## defect chalcopyrite HgGa2S4
r2SCAN results
computed smallest direct band-gap energy E_g,dir: 2.05 eV
computed energy gap including spin-orbit interaction: 2.04 eV
measured: smallest direct gap 2.84 eV, band gap 2.84 eV (defect chalcopyrite, 298 K)

## C2H8ONI in P-1
r2SCAN+rVV10 results
O a-axis RMS displacement at 298 K: 0.187 Å
u_rms(O) along b at 298 K: 0.177 Å
O c-axis RMS displacement at 298 K: 0.222 Å
N a-axis RMS displacement at 298 K: 0.176 Å
u_rms(N) along b at 298 K: 0.187 Å
N c-axis RMS displacement at 298 K: 0.181 Å